First-principles data

| formula | symmetry | system | theory | enthalpy of formation [eV per atom] |
|---|---|---|---|---|
| MgSe0.75Te0.25 | P63mc, No. 186 | statistically disordered mixed crystal | r2SCAN+rVV10 | -1.34 |